- AlAg (space group R-3m), neutral Ag on the Al site, simulation box of 32 atoms: DFT-PBE average outward relaxation of the first-neighbor shell around the defect 0.028 Å, largest atomic shift in the host crystal 0.074 Å
- Al2In4As3Sb3 (space group P1), neutral missing Sb atom (next to 4 In), simulation box of 24 atoms: DFT-PBEsol average outward relaxation of the first-neighbor shell around the defect -0.231 Å, largest atomic shift in the host crystal 0.868 Å
- Ti2AlN (space group P63/mmc), neutral Al-on-Ti antisite, 32-atom cell: DFT-PBEsol average outward relaxation of the first-neighbor shell around the defect -0.031 Å, largest atomic shift in the host crystal 0.031 Å
- HgMgS2 (space group R3m), neutral missing Mg atom, simulation box of 28 atoms: DFT-PBE average outward relaxation of the first-neighbor shell around the defect 0.002 Å, largest atomic shift in the host crystal 0.153 Å
- CuAgIn2S4 (space group P-4m2), neutral In vacancy, 32-atom cell: DFT-PBEsol average outward relaxation of the first-neighbor shell around the defect -0.210 Å, largest atomic shift in the host crystal 0.315 Å
- corundum-type gallium oxide, neutral missing Ga atom, simulation box of 40 atoms: DFT (LDA) average outward relaxation of the first-neighbor shell around the defect 0.148 Å, largest atomic shift in the host crystal 0.234 Å
- AlGaNP (space group Pmm2), neutral missing P atom, 32-atom supercell at -0.5% (001) epitaxial strain, {001} in tetragonal indexing: DFT-PBE average outward relaxation of the first-neighbor shell around the defect -0.227 Å, largest atomic shift in the host crystal 0.429 Å
- TiZrBa2O6 (space group Pmm2), neutral missing Ti atom, simulation box of 40 atoms: DFT-PBEsol average outward relaxation of the first-neighbor shell around the defect 0.195 Å, largest atomic shift in the host crystal 0.285 Å